Simulation summary

* orthorhombic Al4As5Ga (space group Imm2, No. 44): PET-OMat-S (machine-learned potential) G_VRH 40.03 GPa, VRH Young's modulus 99.69 GPa, Poisson's ratio (Hill) 0.245, empirically predicted hardness H_V 6.044 GPa, longitudinal wave speed c_L in a polycrystal 5.525 km/s, transverse acoustic velocity v_T in polycrystalline form 3.209 km/s
* orthorhombic CN3V2Zr2 (space group Cmmm, No. 65): PET-OMat-S (machine-learned potential) G_VRH 147.6 GPa, VRH Young's modulus 366.3 GPa, Poisson's ratio (Hill) 0.241, longitudinal wave speed c_L in a polycrystal 8.184 km/s, transverse acoustic velocity v_T in polycrystalline form 4.780 km/s, θ_D from elastic constants 712.4 K